## C1 Co1 La1 (space group P2_1/c, monoclinic), (010) face, film 12.5 angstroms in thickness
PET-OMat-S (machine-learned potential) results
surface energy: 1.1 J/m^2

## Pt1 Te5 (space group Cmmm, orthorhombic), (100) face, film 4.1 angstroms in thickness
HSE06 results
remark: doubtful: it includes the strain energy of another functional's geometry
surface energy: 0.4 J/m^2

## Rb2HOCl (space group P21/m), (010) surface, 8.8 Å film
r2SCAN results
surface energy: 0.2 J/m^2

## Cu1 Ga1 Y4 Zn2 (space group R-3m, rhombohedral), (11-20) face, film 12.4 angstroms in thickness
PBEsol results
surface energy: 1.2 J/m^2

## CaMgIn (space group P4/nmm), (100) surface, 17.8 Å film
r2SCAN+SOC results
surface energy: 0.8 J/m^2

## Ge1 Pd1 Pt1 (space group P6_3mc, hexagonal), (10-10) face, film 14.2 angstroms in thickness
PET-OMAD-S (machine-learned potential) results
surface energy: 1.8 J/m^2

## monoclinic aluminum orthoniobate (space group C2/m, monoclinic), (001) face, film 18.5 angstroms in thickness
PBEsol results
surface energy: 0.8 J/m^2

## Ca1 Ge2 Pd1 Pt1 (space group I-4m2, tetragonal), (100) face, film 4.3 angstroms in thickness
HSE06 results
remark: doubtful: it includes the strain energy of another functional's geometry
surface energy: 0.9 J/m^2

## Nb1 Sn1 Ta1 (space group I4mm, tetragonal), (100) face, film 5.3 angstroms in thickness
r2SCAN+SOC results
surface energy: 2.3 J/m^2

## As1 Ba1 Mn2 P1 (space group I4mm, tetragonal), (100) face, film 5.7 angstroms in thickness
optB88-vdW results
remark: doubtful: it includes the strain energy of another functional's geometry
surface energy: 1.4 J/m^2

## Rh5 Sc1 Ti4 (space group P4/mmm, tetragonal), (110) face, film 8.4 angstroms in thickness
HSE06 results
remark: doubtful: it includes the strain energy of another functional's geometry
surface energy: 1.8 J/m^2

## Ni1 Si1 W1 (space group Pnma, orthorhombic), (001) face, film 6.9 angstroms in thickness
r2SCAN+rVV10 results
remark: doubtful: it includes the strain energy of another functional's geometry
surface energy: 3.1 J/m^2

## Ag1 Al3 Ga2 (space group C2/m, monoclinic), (010) face, film 8.7 angstroms in thickness
PET-OMAD-S (machine-learned potential) results
surface energy: 0.9 J/m^2

## Co2Ge (dicobalt germanide) (space group Pnma, orthorhombic), (100) face, film 4.9 angstroms in thickness
HSE06 results
remark: doubtful: it includes the strain energy of another functional's geometry
surface energy: 0.6 J/m^2

## Ag2 Pt1 (space group P2/m, monoclinic), (001) face, film 12.3 angstroms in thickness
r2SCAN results
surface energy: 1.3 J/m^2

## Mn4 Nb1 Zr1 (space group P-3m1, trigonal), (10-10) face, film 12.5 angstroms in thickness
PBEsol results
remark: doubtful
surface energy: 2.8 J/m^2

## Ba1 Ga2 Pt2 Sr1 (space group P-3m1, trigonal), (11-20) face, film 10.9 angstroms in thickness
PET-OMAD-S (machine-learned potential) results
surface energy: 0.8 J/m^2

## Ti2VSi3 (space group Amm2), (010) surface, 5.6 Å film
r2SCAN results
remark: doubtful: it includes the strain energy of another functional's geometry
surface energy: 2.2 J/m^2

## Nb8Sn (space group I4/mmm), (110) surface, 13.9 Å film
PBEsol results
surface energy: 2.7 J/m^2

## Ag2 Au1 In2 Pd2 (space group C2/m, monoclinic), (110) face, film 11.3 angstroms in thickness
r2SCAN results
surface energy: 1.1 J/m^2

## Ge3 Te4 (space group C2/m, monoclinic), (001) face, film 12.4 angstroms in thickness
GAM results
remark: doubtful: it includes the strain energy of another functional's geometry
surface energy: 0.0 J/m^2

## Sb5 Sc1 Y4 (space group I4/m, tetragonal), (100) face, film 19.1 angstroms in thickness
SevenNet-l3i5 (machine-learned potential) results
surface energy: 0.8 J/m^2

## BaZnO2 (barium zinc oxide) (space group Pna2_1, orthorhombic), (100) face, film 9.5 angstroms in thickness
r2SCAN results
surface energy: 0.5 J/m^2

## orthorhombic beryllium silicon nitride, (100) face, film 10.0 angstroms in thickness
HSE06 results
surface energy: 2.6 J/m^2

## S1 Sb2 Y3 (space group P-3m1, trigonal), (10-10) face, film 10.8 angstroms in thickness
HSE06 results
remark: doubtful: it includes the strain energy of another functional's geometry
surface energy: 1.4 J/m^2

## Mg1 Ti1 Zn2 (space group Fm-3m, cubic), (110) face, film 11.1 angstroms in thickness
HSE12 results
remark: doubtful: it includes the strain energy of another functional's geometry
surface energy: 1.2 J/m^2

## Ge1 La1 Mg2 Sn1 (space group I4mm, tetragonal), (100) face, film 8.8 angstroms in thickness
HSE06 results
remark: doubtful: it includes the strain energy of another functional's geometry
surface energy: 1.1 J/m^2

## Au4 Ga2 In1 (space group R-3m, rhombohedral), (10-11) face, film 3.6 angstroms in thickness
HISS results
remark: doubtful: it includes the strain energy of another functional's geometry
surface energy: 0.5 J/m^2

## NiCuTe (space group P4/nmm), (001) surface, 5.8 Å film
PET-OMat-S (machine-learned potential) results
surface energy: 0.4 J/m^2

## ScAgGa (space group P-62m), (10-10) surface, 19.2 Å film
PBEsol results
surface energy: 1.5 J/m^2

## YTaGe (space group P4/nmm), (100) surface, 6.0 Å film
LDA results
remark: doubtful: it includes the strain energy of another functional's geometry
surface energy: 2.1 J/m^2

## Cu5 Pd1 Zn6 (space group Cmmm, orthorhombic), (010) face, film 5.7 angstroms in thickness
r2SCAN results
surface energy: 1.5 J/m^2